When the orthorhombic Mg2NiZnGeSi(100) surface in Pmm2, No. 25 (ISPIN = 1) is calculated with DFT-r2SCAN, the workfunction is 3.84 eV. When the trigonal TbScSe2(10-10) surface in P-3m1, No. 164 is calculated with DFT-r2SCAN, the workfunction is 3.41 eV. We ran DFT-r2SCAN on the (130) surface of Hf3C2N in Immm and found that its workfunction is 3.02 eV. We ran DFT-r2SCAN on the trigonal Sr6Ca2ScO9(10-12) surface in P-31m, No. 162 and found that its workfunction is 2.63 eV. We ran DFT-r2SCAN on the rhombohedral NdScTe2(10-14) surface in R-3m, No. 166 and found that its workfunction is 3.21 eV. We ran r2SCAN+rVV10 on the C49 titanium disilicide(131) surface in Cmcm, No. 63 and found that its workfunction is 4.54 eV. Measurements on TiSi2 (Fddd) find a work function of 3.95 eV. When the rhombohedral Y5N3S2(10-17) surface in R-3m, No. 166 is calculated with DFT-r2SCAN, the workfunction is 2.35 eV. We ran r2SCAN+rVV10 on the monoclinic Sr3Ge2N2(30-2) surface in P2_1/m, No. 11 and found that its workfunction is 2.98 eV. We ran r2SCAN+rVV10 on the orthorhombic Sc2BiTe(010) surface in Pbcm, No. 57 and found that its workfunction is 4.18 eV. When the rhombohedral PtAu4(0001) surface in R-3m, No. 166 is calculated with DFT-r2SCAN, the workfunction is 5.22 eV. When the (112) surface of Ta2ZnGa5 in P-4m2 is calculated with DFT-r2SCAN, the workfunction is 4.27 eV. We ran r2SCAN+D4 on the tetragonal HfCu(102) surface in P4/nmm, No. 129 and found that its workfunction is 4.11 eV. We ran DFT-r2SCAN on the orthorhombic RhIr3O8(310) surface in Cmmm, No. 65 and found that its workfunction is 5.84 eV. We ran DFT-r2SCAN on the tetragonal ScMgAl2(111) surface in P4/mmm, No. 123 and found that its workfunction is 3.93 eV. When the tetragonal Y2BiTe3(111) surface in P-4m2, No. 115 is calculated with r2SCAN+rVV10, the workfunction is 4.30 eV. When the hexagonal Cu2Ge(10-10) surface in P-62m, No. 189 is calculated with DFT-r2SCAN, the workfunction is 4.62 eV. When the orthorhombic Li2Pd2H3(021) surface in Cmmm, No. 65 is calculated with DFT-r2SCAN, the workfunction is 2.95 eV. When the (101) surface of Ti3Ru3AsP2 in Pnma is calculated with r2SCAN+rVV10, the workfunction is 4.18 eV. When the monoclinic tantalum triselenide(10-2) surface in P2_1/m, No. 11 is calculated with r2SCAN+rVV10, the workfunction is 5.42 eV. We ran DFT-r2SCAN on the tetragonal ScHfZrN3(110) surface in I4mm, No. 107 and found that its workfunction is 1.96 eV. When the hexagonal Ti3Si(10-10) surface in P6_3/mmc, No. 194 is calculated with DFT-r2SCAN, the workfunction is 4.00 eV. When the hexagonal Ni3Ge(30-31) surface in P6_3/mmc, No. 194 (ISPIN = 1) is calculated with DFT-r2SCAN, the workfunction is 4.78 eV. We ran DFT-r2SCAN on the monoclinic Ca2Sc4SiS5(11-2) surface in P2/m, No. 10 and found that its workfunction is 2.81 eV. When the trigonal Mg6Sn2Sb(10-10) surface in P-3m1, No. 164 is calculated with DFT-r2SCAN, the workfunction is 3.38 eV. When the monoclinic Co5Pt2(111) surface in C2/m, No. 12 is calculated with DFT-r2SCAN, the workfunction is 4.63 eV. When the (112) surface of ScFeRh2 in P4/mmm is calculated with DFT-r2SCAN, the workfunction is 3.77 eV. We ran DFT-r2SCAN on the tetragonal LaPt2Si2(112) surface in I4/mmm, No. 139 and found that its workfunction is 3.97 eV. When the cubic Cu3In7(110) surface in Im-3m, No. 229 is calculated with DFT-r2SCAN, the workfunction is 4.08 eV. When the (001) surface of K2NiF4-type Ba2RuO4 in I4/mmm is calculated with DFT-r2SCAN, the workfunction is 1.75 eV. When the hexagonal Zr2NbC3(10-10) surface in P6_3/mmc, No. 194 is calculated with DFT-r2SCAN, the workfunction is 3.68 eV. We ran DFT-r2SCAN on the rhombohedral TiMo2C2(01-15) surface in R-3m, No. 166 and found that its workfunction is 4.19 eV. We ran DFT-r2SCAN on the orthorhombic Ta3W4B2(111) surface in Cmmm, No. 65 and found that its workfunction is 4.77 eV.